Simulation summary

Task: estimate the rev-vdW-DF2 result for *CNH2 → *CNH + *H on the Si/Ti-terminated Ti5Si3(0001) facet (remark: this method missed its lab check; the program warned about an electronic state; the barrier may be too low, as DFT didn't follow the whole path).
Answer: activation barrier relative to the adsorbed reactant 0.84 eV

Q: What does optB88-vdW//rev-vdW-DF2 give for the fragmentation of surface-bound MoO(HCl)(NH2) into surface-bound MoO(NH2) and HCl on the (001) face of beta-Mo2N terminated by molybdenum and nitrogen (remark: the same calculation in rev-vdW-DF2 missed its lab check; only an estimate, as no saddle converged; the top lies below the separated reactants or products)?
A: The activation barrier relative to the adsorbed reactant is -0.06 eV.

Q: What does RPBE//rev-vdW-DF2 give for the reaction SiF4* → SiF3* + F* on Mo(110) (remark: the saddle is mainly another motion than the bond's breaking; the reactant is unbound in this method, so this means little)?
A: The activation barrier relative to the adsorbed reactant is 0.50 eV.

Q: What does rev-vdW-DF2 give for Sc(CH3)Cl2(a) → ScCl2(a) + CH3(a), Al3Sc(111), Al/Sc termination (remark: this method missed its lab check)?
A: The activation barrier relative to the adsorbed reactant is 0.57 eV.